Simulation summary

## lithium lanthanum titanium oxide (LiLa3Ti4O12) (space group Cm), (021) surface
r2SCAN+rVV10 results
E_surf: 1.53 J/m2

## Li2Cu5Si4O14 (space group P-1)
Boltzmann equation in r2SCAN+U results
coherence fraction κC/κL at 300 K (r2SCAN+U, BTE): 13.16 %
mean fractional phonon linewidth ⟨Γ/ω⟩ at T = 300 K from r²SCAN+U: 2.7 %

## Cu2MgSiSe2S2 (space group C2)
r2SCAN+rVV10 results
volume: 19.9 A^3/atom

## chalcopyrite AgAlSe2 (space group I-42d)
r2SCAN results
lattice thermal conductivity along the most conductive direction at 300 K (BTE, r2SCAN): 0.90 W/mK

## NaGdTi2O6 (space group Pmn21)
r2SCAN results
shear modulus μ: 84 GPa
E: 215 GPa

## (221)-oriented A15 Nb3Si surface (space group Pm-3n)
r2SCAN results
E_surf: 2.18 J/m2

## lanthanum rhodium oxide (La3RhO6) (space group P2_1/c), temperature: 300
r2SCAN results
κL along c at 300 K (r2SCAN-BTE): 1.98 W/mK

## In5SnSb3Te (space group P1)
Boltzmann equation in the hybrid HSE06 results
remark: k-mesh untested
ratio of largest to smallest principal lattice thermal conductivity at 300 K from the phonon Boltzmann equation at the HSE06 level: 1.02
min. principal κL (300 K, BTE, HSE06): 5.88 W/mK
HSE06 lattice thermal conductivity κ_lat at 300 K, averaged over x, y and z: 5.94 W/mK

## titanium niobium oxide (Ti2NbO6) (space group P-31m)
r2SCAN results
width of the transparency window above the lowest plasmon: 0.00 eV
photon-energy span of the hyperbolic band: 0.00 eV
C* (CIE L*C*h): 13
CIELAB L*: 44
redness (a*): -4
b* (yellowness/blueness): -12

## Ca7SiN6 (space group Pbcn)
a photodiode's simulation (drift-diffusion, with HSE06's gap and AMSET on r2SCAN's bands) results
photodiode 3 dB bandwidth: 3.41 GHz
bandwidth-efficiency product: 3.41 GHz
saturation current density J_sat: 378.1 A/cm²
photodiode quantum efficiency (QE) at 355 nm: 100 %

## barium copper tin selenide (BaCu2SnSe4) (space group P3_121), (10-12) surface
r2SCAN results
E_vac − E_VBM: 5.05 eV

## Cr2GeTeO8 (space group Cmmm)
Boltzmann equation in r2SCAN+U results
coherence fraction κC/κL at 300 K (r2SCAN+U, BTE): 1.00 %
mean fractional linewidth ⟨Γ/ω⟩ at T = 300 K from the r2SCAN+U phonon Boltzmann equation: 0.70 %